Calculated properties

At the r2SCAN meta-GGA level, the Ca-Cu-Pd-Au compound Ca<sub>6</sub>CuPd<sub>2</sub>Au<sub>3</sub> [Cmmm] shows an energy of formation of -0.6 eV/atom.

According to BEEF-vdW, BaTiBi3 [P63/mmc] (remark: doubtful: it includes the strain energy of another functional's geometry) has an energy of formation of -0.4 eV/atom.

At the r2SCAN+SOC level, the Ti-Bi compound Ti<sub>2</sub>Bi [I4/mmm] shows an energy of formation of -0.2 eV/atom.

At the DFT (PBEsol) level, Cu2Al2SeTe3 [Cm] shows an energy of formation of -0.3 eV/atom.

At the OFR2 level, Sn<sub>4</sub>Fe<sub>4</sub>Os<sub>3</sub>RuZr<sub>4</sub> [P-43m] (remark: doubtful: it includes the strain energy of another functional's geometry) shows an energy of formation of -0.3 eV/atom.

According to DFT (PBEsol), CaLa3Rh4Sn8 [Cm] has an energy of formation of -0.8 eV/atom.

At the OFR2 level, the zirconium titanium tungsten silicide ZrTiWSi<sub>2</sub> [Cmmm] shows an energy of formation of -0.7 eV/atom.

At the DFT (PBEsol) level, the Ru-Co-Al compound RuCoAl [Cmcm] shows an energy of formation of -0.2 eV/atom.

At the DFT (PBEsol) level, AgCuB<sub>2</sub>Se<sub>4</sub> [I-4] shows an energy of formation of -0.1 eV/atom.

At the r2SCAN meta-GGA level, InAl3AsSb3 [Cm] shows an energy of formation of -0.3 eV/atom.

At the r2SCAN meta-GGA level, Hf2Zr2Ni3As8 [P-4m2] shows an energy of formation of -0.8 eV/atom.

At the HSE06 hybrid DFT level, Sr2CaO3 [P-3m1] shows an energy of formation of -2.8 eV/atom.

According to DFT (PBEsol), BaPdGa [P63/mmc] has an energy of formation of -0.6 eV/atom.

According to HSE06 hybrid DFT, the cesium zinc arsenide CsZnAs [P-6m2] has an energy of formation of -0.5 eV/atom.

According to r2SCAN+SOC, the Ta-Ru compound Ta<sub>3</sub>Ru [Fm-3m] (remark: doubtful: it includes the strain energy of another functional's geometry) has an energy of formation of -0.2 eV/atom.

At the PET-OMat-S+D3(BJ) (machine-learned potential) level, Al<sub>4</sub>In<sub>4</sub>PNAs<sub>6</sub> [I-42m] shows an energy of formation of -0.2 eV/atom.

At the r2SCAN meta-GGA level, the Hf-Mn-Ir compound Hf<sub>3</sub>Mn<sub>2</sub>Ir [P4/mmm] shows an energy of formation of -0.4 eV/atom.

According to TM, the Ca-Hf-Zn compound CaHf<sub>4</sub>Zn<sub>5</sub> [P4/mmm] (remark: doubtful: it includes the strain energy of another functional's geometry) has an energy of formation of -0.2 eV/atom.

According to AM05, the copper gold telluride CuAu<sub>2</sub>Te<sub>4</sub> [C2/m] has an energy of formation of 0.1 eV/atom.

At the DFT (PBEsol) level, TlLaSeTe [R3m] shows an energy of formation of -1.2 eV/atom.

According to PBEsol+D3(BJ), Ca4ZnCdN4 [Cmmm] (remark: doubtful: it includes the strain energy of another functional's geometry) has an energy of formation of -0.8 eV/atom.

At the r2SCAN meta-GGA level, ordered Hg<sub>0.4</sub>Zn<sub>0.6</sub>Te [R3m] shows an energy of formation of -0.4 eV/atom.

According to SCAN+rVV10, NbTaZnSr<sub>3</sub>O<sub>9</sub> [P3m1] (remark: doubtful: it includes the strain energy of another functional's geometry) has an energy of formation of -3.1 eV/atom.

At the PET-MAD-S 1.6 (machine-learned potential) level, LuHCl [R-3m] (remark: doubtful: it includes the strain energy of another functional's geometry) shows an energy of formation of -1.5 eV/atom.

At the HSE06 hybrid DFT level, the Zr-Ir-Ni compound ZrIr<sub>2</sub>Ni [P4/mmm] shows an energy of formation of -0.7 eV/atom.

At the DFT (PBEsol) level, Pb2SnSSe2 [Imm2] shows an energy of formation of -0.5 eV/atom.

According to DFT (PBEsol), the osmium iron phosphide OsFeP<sub>2</sub> [Pmc2<sub>1</sub>] has an energy of formation of -0.5 eV/atom.

According to MS-PBEl, La4BBrCl4 [C2/m] (remark: doubtful: it includes the strain energy of another functional's geometry) has an energy of formation of -1.7 eV/atom.

At the DFT-LDA level, BaSiSe<sub>3</sub> [C2/m] (remark: doubtful: it includes the strain energy of another functional's geometry) shows an energy of formation of -1.1 eV/atom.

At the DFT (PBEsol) level, the strontium calcium germanide SrCaGe [P4/nmm] shows an energy of formation of -0.6 eV/atom.

At the r2SCAN meta-GGA level, Pb<sub>2</sub>Ge<sub>5</sub>Se<sub>5</sub>Te<sub>2</sub> [Imm2] shows an energy of formation of -0.2 eV/atom.

According to PET-MAD-S 1.6 (machine-learned potential), Ti3Ir2PdZnIn2 [Amm2] has an energy of formation of -0.6 eV/atom.